First-principles data

PBE0-D3(BJ)//ωB97X-D3(BJ) gives the gas-phase dissociative electron attachment e⁻ + GeH2Me2 → GeHMe2⁻ + H (remark: not checked against measurements) a thermochemical threshold at 0 K of 2.31 eV.
r2SCAN-D4//ωB97X-D3(BJ) predicts that the gas-phase dissociative ionization e⁻ + AlCl2(dmae) → AlCl(dmae) + Cl⁺ + 2 e⁻ (dmae: 2-dimethylaminoethoxo) (remark: not checked against measurements) has a thermochemical threshold at 0 K of 18.34 eV.
B2GP-PLYP-D3(BJ)//ωB97X-D3(BJ) gives the gas-phase dissociative ionization e⁻ + BH2(iPr) → BH2⁺ + iPr + 2 e⁻ (remark: not checked against measurements) a thermochemical threshold at 0 K of 12.27 eV.
r2SCAN-D4//ωB97X-D3(BJ) gives dissociative electron ionisation of an isolated IrCl(CO)2 molecule into IrCl(CO)⁺, neutral CO and 2 outgoing electrons (remark: not checked against measurements) a thermochemical threshold at 0 K of 12.07 eV.